DFT results

1. Mg2AsI (R3m): LDA (remark: doubtful) harmonic average of the effective mass of holes over crystal directions 0.302 m0
2. BaAl2ZrO6 (R32): vdW-DF-C09 harmonic average of the effective mass of holes over crystal directions 1.015 m0
3. potassium hexabromoselenate (K2SeBr6) (Fm-3m), +1% biaxial (001) strain at constant perpendicular cell length: PBEsol (remark: doubtful) harmonic average of the effective mass of holes over crystal directions 0.982 m0
4. Na2H8AsPO10 (Pm), external pressure of 3 GPa: PBEsol (remark: doubtful) harmonic average of the effective mass of holes over crystal directions 3.585 m0
5. GaB5N6 (P-62m), biaxial ε∥ = -2.4%, (11-20) plane: SCAN harmonic average of the effective mass of holes over crystal directions 0.971 m0
6. LaY2ScO6 (P3m1): PBE (remark: doubtful) harmonic average of the effective mass of holes over crystal directions 1.488 m0
7. Ga4TeSe3 (P3m1), +2.4% axial strain in the [11-20] direction: PBE+D3(BJ) harmonic average of the effective mass of holes over crystal directions 0.116 m0, E_strain 3.298 meV per atom, σ_uniaxial (tensile > 0) 1.757 GPa
8. chromium(VI) oxide (CrO3) (Ama2), biaxial ε∥ = -3.6%, (001) plane: vdW-DF2 (remark: doubtful) harmonic average of the effective mass of holes over crystal directions 2.636 m0
9. ZrSnS3Se (P3m1), +1.5% uniaxial strain along [1-100], other dimensions held: PBE+D3(BJ) harmonic average of the effective mass of holes over crystal directions 0.311 m0, E_strain 1.876 meV per atom, σ_uniaxial (tensile > 0) 1.820 GPa
10. SnSi3O8 (C2), external pressure of 3 GPa: PBEsol harmonic average of the effective mass of holes over crystal directions 2.646 m0
11. MgZn2O3 (Cm), biaxial ε∥ = +3.6%, (100) plane: r²SCAN harmonic average of the effective mass of holes over crystal directions 0.797 m0, E_strain 18.20 meV per atom, direction-averaged in-plane stress σip (positive for tension) 6.868 GPa
12. beta-bismuth monoiodide, biaxial ε∥ = +1.2%, (100) plane: PBE+D3(BJ) harmonic average of the effective mass of holes over crystal directions 0.260 m0, E_strain 1.080 meV per atom, direction-averaged in-plane stress σip (positive for tension) 0.374 GPa
13. GeSiO4 (P2_1/c): PW91 (remark: doubtful: the differences between the cells may be largely numerical noise or rounding) harmonic average of the effective mass of holes over crystal directions 1.308 m0
14. Sr3Hf2ZrO9 (P4/mmm): r²SCAN (remark: doubtful) harmonic average of the effective mass of holes over crystal directions 1.258 m0
15. In3GaAl2N6 (P3m1), -1% axial strain in the [0001] direction: PBEsol (remark: doubtful: the gap is so narrow that the bands may be inverted) harmonic average of the effective mass of holes over crystal directions 0.325 m0
16. MgCd2ZnTe4 (Cm), +3% shear strain between [100] and [010]: PBEsol harmonic average of the effective mass of holes over crystal directions 0.224 m0, E_strain 1.046 meV per atom, shear stress 0.340 GPa
17. In5ScN6 (Cm): PBEsol harmonic average of the effective mass of holes over crystal directions 0.205 m0
18. GaAlN2 (P3m1): PBEsol harmonic average of the effective mass of holes over crystal directions 0.662 m0
19. GaAl3O6 (Cm), -0.8% axial strain in the [001] direction: PW91 harmonic average of the effective mass of holes over crystal directions 3.930 m0, E_strain 0.537 meV per atom, σ_uniaxial (tensile > 0) -2.099 GPa
20. GeTeO4 (Cmmm), at 5 GPa: PBE+SOC harmonic average of the effective mass of holes over crystal directions 0.571 m0
21. 8H-zinc(II) sulfide: PBEsol harmonic average of the effective mass of holes over crystal directions 0.388 m0 [experiment: ZnS (phase not stated): hole mass 0.58 m_e (300 K, zincblende and wurtzite not distinguished)]
22. Zn2PI (P3m1): PBE+D3(BJ) harmonic average of the effective mass of holes over crystal directions 0.242 m0
23. rock-salt lithium chloride (Fm-3m), external pressure of 6 GPa: r²SCAN harmonic average of the effective mass of holes over crystal directions 1.169 m0, m.p. 1662 K [experiment: LiCl (cubic, Fm-3m) at ambient pressure: melting point 614 °C]
24. Hf2ZrSSe5 (P3m1): rev-vdW-DF2 (remark: doubtful: the gap is so narrow that the bands may be inverted) harmonic average of the effective mass of holes over crystal directions 0.258 m0
25. SiGe (Pmm2), +3% biaxial (001) strain at constant perpendicular cell length: GFN1-xTB (tight binding) (remark: doubtful: the gap is so narrow that the bands may be inverted) harmonic average of the effective mass of holes over crystal directions 0.154 m0
26. Ge5O6 (P21/c): PBEsol harmonic average of the effective mass of holes over crystal directions 0.913 m0
27. alpha-Si3N4 (P31c), +0.8% biaxial strain in the (11-20) plane: PBE (remark: doubtful) harmonic average of the effective mass of holes over crystal directions 1.465 m0
28. CdZnS2 (P3m1): PBEsol harmonic average of the effective mass of holes over crystal directions 0.428 m0
29. Mg5HgSe5Te (P3m1): PBEsol harmonic average of the effective mass of holes over crystal directions 0.409 m0
30. ScPb2BiO6 (Fm-3m), same cell size and shape as ScPb2TaO6: LDA harmonic average of the effective mass of holes over crystal directions 0.541 m0
31. Ba3Zr2TiO9 (P4/mmm): PBEsol (remark: doubtful) harmonic average of the effective mass of holes over crystal directions 1.304 m0
32. BiSbSeTe2, atomically thin sheet: rSCAN harmonic average of the effective mass of holes over crystal directions 0.312 m0